Ge$_3$STe$_2$ (P1, no. 1), neutral Te monovacancy ($\mathrm{V_{Te}}$) (site 1 of 4), 48-atom cell, from the pure elements
functional: LDA
remark: doubtful: it includes the strain energy of another functional's geometry
formation energy: 1.49 eV

EuH$_2$ (Pnma, no. 62), (0 0 1)-oriented surface, 10.4 Å film
functional: BEEF-vdW
maximum local spin moment: 6.652 μ_B

Ti$_2$PtNiCu$_2$Al$_2$ (P-4m2, no. 115), Ti-site vanadium, 1 in 8
functional: GGA-PBEsol
substitution energy E$_{sub}$: 1.00 eV

HgZn$_3$SeTe$_3$ (P3m1, no. 156), Te-site Sb ($\mathrm{Sb_{Te}}$) (next to 1 Hg and 3 Zn), 1 in 12
functional: HSE06
substitution energy E$_{sub}$: 1.50 eV

AuSn$_5$P$_4$ (I4/mmm, no. 139), (0 0 1)-oriented surface, 13.8 Å film
functional: r2SCAN+SOC
N(E) within ~0.2 eV of E$_F$: 0.359 states/eV per atom

Ga$_3$AlN$_2$P$_2$ (R3m, no. 160), (11-20)-oriented surface, 5.3 Å film
functional: r2SCAN+SOC
E$_{vac}$ − E$_{VBM}$: 5.40 eV

Ni3GeSi (P-6m2), (11-20) surface, 5.7 Å film
functional: SevenNet-0 (machine-learned potential)
γ$_{surf}$: 1.25 J/m2

Sn2TiTe3Se3 (P1)
functional: r2SCAN+rVV10
remark: doubtful: it includes the strain energy of another functional's geometry
ΔE$_f$: -0.48 eV per atom

Cr$_4$Ga (I4/m, no. 87), (1 0 1)-oriented surface, 7.9 Å film
functional: r²SCAN
mean nearest-neighbour distance: 2.304 Å
geometric slab thickness excluding atomic radii: 6.921 Å
minimum nearest-neighbour distance: 2.189 Å

Ba$_2$La$_2$Zr$_3$TiN$_{10}$ (I4mm, no. 107)
functional: PET-MAD-S 1.6 (machine-learned potential)
cell volume per atom: 15.7 A^3/atom

Ba4N2HBr (R-3m)
functional: TM
CBM effective mass: 0.78 m_0

Ti$_6$Sn$_2$Pt (P-62m, no. 189)
functional: HISS
N(E) within ~0.4 eV of E$_F$: 0.633 states/eV per atom

ScPd7Ge2, (100) film, about 8 Å thick (on the ordered crystal's own axes), with Ni for the outermost Pd
functional: r²SCAN
remark: doubtful: the cells may differ in a second way, such as a distortion that only some of them made, so their differences needn't come from the stated change
N(E) within ~0.2 eV of E$_F$: 0.492 states/eV per atom

BaBOF$_3$ (P2$_1$/c, no. 14), F-site Cl ($\mathrm{Cl_{F}}$) (site 1 of 3), 1 in 24
functional: OFR2
remark: doubtful: it includes the strain energy of another functional's geometry
substitution energy E$_{sub}$: 2.83 eV

Co$_2$N (Pnnm, no. 58), (1 0 0)-oriented surface, 4.2 Å film
functional: GGA-PBEsol
remark: doubtful: the average over energy may be far from the value at the Fermi level itself, and can even change the other way
N(E) within ~0.2 eV of E$_F$: 1.226 states/eV per atom

Zr2Cu2Ga3 (P21/m), neutral Ga-on-Zr antisite (9-fold site), 28-atom cell
functional: TM
N(E) within ~0.4 eV of E$_F$: 0.400 states/eV per atom

Ba$_4$SrAu (P2$_1$/m, no. 11), (1 1 0)-oriented surface, 10.6 Å film
functional: LDA
calculated bandgap: 0.00 eV

NiAl5 (P-3m1), (10-10) surface, 9.8 Å film
functional: MS0
N(E) within ~0.2 eV of E$_F$: 0.420 states/eV per atom

perovskite ZnGeO$_3$ (Pnma, no. 62), Zn-site Ag ($\mathrm{Ag_{Zn}}$), 1 in 8
functional: Hartree-Fock
net spin magnetisation per cell: 1 μ_B
maximum local spin moment: 0.787 μ_B

Au$_6$Cu$_5$ (Immm, no. 71)
functional: r2SCAN+SOC
N(E) within ~0.4 eV of E$_F$: 0.289 states/eV per atom

RbBeI$_3$ (C2/m, no. 12), (0 0 1)-oriented surface, 18.0 Å film
functional: LDA
E$_{vac}$ − E$_{VBM}$: 5.86 eV

BaAg$_2$ (P6/mmm, no. 191), (11-20)-oriented surface, 12.0 Å film
functional: r²SCAN
workfunction: 2.92 eV

GdCd$_3$ (P6$_3$/mmc, no. 194), (0001)-oriented surface, 4.9 Å film
functional: GGA-PBEsol
N(E) within ~0.2 eV of E$_F$: 1.615 states/eV per atom
spin polarisation in the vicinity of the Fermi level: -37.30 %
maximum local spin moment: 7.171 μ_B

SrPdCuAsSb (Cmme), Ge substituting for As, 1 in 6
functional: GGA-PBEsol
a-axis lattice constant: 6.377 Å
lattice parameter b: 6.323 Å
length of lattice vector c: 10.15 Å
average distance from the dopant site to its 4 nearest neighbors: 2.500 Å
atomic volume change ΔΩ/Ω$_0$: -0.129 %

MgMnCo$_3$O$_8$ (C2, no. 5), neutral Mn interstitial ($\mathrm{Mn_{i}}$), 26-atom cell, from the pure elements
functional: vdW-DF-C09
remark: doubtful: it includes the strain energy of another functional's geometry
formation energy: -1.16 eV

Ge$_8$S$_3$Se$_3$Te$_2$ (Cm, no. 8), free-standing 2D crystal, 2 layers
functional: rVV10
calculated bandgap: 0.80 eV

Au$_5$Ag (Amm2, no. 38)
functional: OFR2
N(E) within ~0.4 eV of E$_F$: 0.305 states/eV per atom

Ba$_3$IrO$_6$ (C2/m, no. 12), (0 1 0)-oriented surface, 12.0 Å film
functional: HISS
remark: not the ground state; doubtful: it includes the strain energy of another functional's geometry
γ$_{surf}$: 0.76 J/m2

Mo3S2SeTe3 (Cm), sheet, 1 layer
functional: HSE06
remark: doubtful
electron affinity χ: 4.07 eV

C15 TaCr$_2$, Ta-site Mo ($\mathrm{Mo_{Ta}}$), 12.5% Mo
functional: HISS
N(E) within ~0.4 eV of E$_F$: 0.586 states/eV per atom

ZrTiSn2Se8 (P3m1), neutral Sn vacancy (site 2 of 2), 48-atom cell, from the pure elements
functional: PET-OMat-S+D3(BJ) (machine-learned potential)
formation energy: 4.30 eV

Sn$_6$S$_2$SeTe$_3$ (C2/m, no. 12), (0 1 0)-oriented surface, 12.9 Å film
functional: LAK
E$_{vac}$ − E$_{VBM}$: 4.44 eV